Calculated properties

SnSe2 (tin selenide) (space group P63/mmc); PBEsol+D3(BJ); optical reflectivity at a wavelength of 589 nm: 50.59 %; n(589 nm): 2.325; n(193 nm): 1.049; extinction coefficient κ (λ = 193 nm): 2.442; vs measured: SnSe2 (P-3m1): refractive index = 3.26 (at 589 nm, middle principal value)
CrPdNi4 (space group F-43m); PBEsol+DMFT (remark: not the ground state); maximum PM-phase persistent d-shell moment: 4.149 Bohr magnetons; largest unscreened (instantaneous) d-shell local moment: 4.268 Bohr magnetons
intermetallic AgZn2Ga (space group R3m); PET-MAD-S 1.6 (machine-learned potential); C44: 27.03 GPa; Voigt-Reuss-Hill Poisson ratio ν_VRH: 0.389; longitudinal sound velocity vl (polycrystalline): 3.619 km s⁻¹; aggregate shear-wave velocity VS: 1.543 km s⁻¹; Debye temperature (elastic): 207.1 K
TiAsH (space group F-43m); MACE-MPA-0 (machine-learned potential); lowest zone-center optical phonon frequency (negative if imaginary): -153.0 cm-1
intermetallic MoCo (space group P4/mmm), on the lattice of MoIr; optB88-vdW (remark: without LO-TO splitting); highest optical phonon frequency at Γ: 114 cm-1
C2NbMo3 (space group P-3m1); DFT (PBEsol); cell volume per atom: 12.6 A^3/atom
ordered AuIn0.5Ga0.5Te2 (space group P1); rVV10; ΔHf: -0.15 eV atom⁻¹
TlScCl2F4 (space group C2/m); PET-MAD-S 1.6 (machine-learned potential); ΔHf: -2.62 eV atom⁻¹
ordered TaSi0.5Ge0.5 (space group P2/m); DFT (r2SCAN); mean density of states in a window of roughly ±0.2 eV centred on EF: 0.392 states/eV per atom; average Fermi velocity: 7.957 10⁵ m/s
CaPbN2 (calcium lead nitride) (space group I-42d); SCAN; calculated direct band gap: 0.745 eV
DyMn2O6 (space group P-31m); SevenNet-0 (machine-learned potential) (remark: not the ground state); bulk modulus K: 138 GPa
NiWO4 (nickel tungsten oxide) (space group P2/c), +1.5% biaxial strain in the (010) plane; DFT (r2SCAN) (remark: not the ground state); total magnetic moment per atom: 0.33 μB/atom
intermetallic Sc2Zr2Au (space group I4/mmm); DFT (PBEsol); bulk modulus K: 91 GPa
CaZn2GaSi (calcium zinc gallium silicide) (space group I4mm); hybrid DFT (HSE06); ΔHf: -0.35 eV atom⁻¹
Rb2CaThS4 (rubidium calcium thorium sulfide) (space group P2/m); DFT (PBEsol); lowest zone-center optical phonon frequency (negative if imaginary): 62.69 cm-1; ⟨ε∞⟩: 4.606; polarization-averaged long-wavelength refractive index: 2.146
ordered Ga1.5Al0.5PBi (space group P3m1); DFT (PBEsol); cell volume per atom: 25.5 A^3/atom